unsupported (211) nanosheet comprising 5 cationic layers of antipolar Pbca-ZrO2, indexed on a 10.1 × 5.3 × 5.1 Å cell, at -1.5% biaxial strain, bare | r2SCAN+rVV10 (remark: not checked against measurements) | layer-resolved ECoN averaged over both slab faces, cation layer 1 from the surface 5.7 | layer-resolved ECoN averaged over both slab faces, cation layer 2 from the surface 6.8 | layer-resolved ECoN averaged over both slab faces, cation layer 3 from the surface 6.8
clean (10-10) surface of ruthenium, butanethiol adsorbed, 0.92 nm² cell | r2SCAN+rVV10 (remark: r2SCAN+rVV10's magnetism here may be an artefact) | d_min(S_molecule–Ru_surface) 2.30 Å | Bader charge of the adsorbate -0.03 e
surface reaction OC(O)CC(O)CF2O_ads → OC(O)CC(O)CFO_ads + F_ads on single-crystal Cu(111) | rev-vdW-DF2 (remark: not checked against measurements) | ΔE of reaction with adsorbates at infinite separation -0.55 eV
V_O+2H complex in a-InGaZnO (In:Ga:Zn = 1:3:6), mean over sites | DFT-HSE06 (remark: a learned potential made the glass; not checked against measurements; the RPA puts such levels lower in energy) | (+2/0) charge transition level below the CBM -0.25 eV | E_CBM − ε(+2/0), with any energy-lowering hop made in each charge state -0.17 eV
SiMe3(OH) adsorbed on fluorinated monoclinic HfO2(-111), with 18.3 F per nm², coverage 0.76 per nm², intact | r2SCAN+rVV10 (remark: the surface is metastable, as it has a lower form; a bond of the surface opens) | surface preparation energy (distortion to the adsorption geometry) 0.79 eV | molecular deformation energy on adsorption 0.22 eV | adsorbate-surface interaction energy relative to the deformed fragments -2.53 eV | ΔE_c,nl on adsorption (nonlocal dispersion term) -0.42 eV
Si–O bond cleavage in Si(OH)F2-OSiH3 (a cluster model of SiO2) by H2O2 in aqueous solution with the reagent's O–O bond left intact, 3 further explicit waters, etchant at 1 mol/L, an alternative to the lowest path found, associative path | r2SCAN-D4/SMD//B3LYP-D4 (remark: this method missed its lab check) | activation free energy at 25 °C (largest rise from the reactants or any earlier minimum) 63.9 kJ mol⁻¹
c-In2O3, H_i–N_O center, charge +1, spin 1/2, about C1 symmetry, nucleus: In with 5 O at 2.14 to 2.32 Å and 1 N at 2.15 Å, 2.15 Å from the atom with the most spin | PBEsol on HSE06 geometries (remark: this charge is never the stable one; the isotropic part lacks core polarization) | Fermi contact hyperfine parameter a of ¹¹⁵In -194 MHz | ¹¹⁵In dipolar hyperfine coupling T (A∥ = A_iso + 2T) -1.91 MHz
amorphous In-Ga mixed oxide with a molar In-to-Ga ratio of 1:1, O atom (bonded to 1 In and 3 Ga; 2.39 Å from the defect) at an O vacancy holding one H (charge +1; as H on metal; the missing O was bonded to 2 In and 2 Ga; nearest metals In at 2.2 Å, Ga at 2.4 Å, Ga at 2.4 Å, In at 2.8 Å and Ga at 3.4 Å) | DFT-r2SCAN (remark: such values missed their lab check; a learned potential made the glass; the sign means little, as η is near 1) | C_Q (e²qQ/h) of ¹⁷O 4.60 MHz | electric field gradient asymmetry parameter 0.96